Calculated properties

GW (G0W0@r²SCAN) gives orthorhombic SiS (Cmc2_1) a computed energy band gap of 1.16 eV.